Calculated properties

formula  case  method  distance between Ti and its nearest neighbor Sb in the +1 charge state [Å]  off-centre displacement of the Ti atom at charge +1 [Å]  distance between Ti and its nearest neighbor Sb in the 0 charge state [Å]  off-centre displacement of the Ti atom at charge 0 [Å]  distance between Ti and its nearest neighbor Sb in the -1 charge state [Å]  off-centre displacement of the Ti atom at charge -1 [Å]
aluminum antimonide  aluminum-site titanium (Ti<sub>Al</sub>)  r2SCAN+rVV10  2.71  0.11  2.71  0.12  2.72  0.03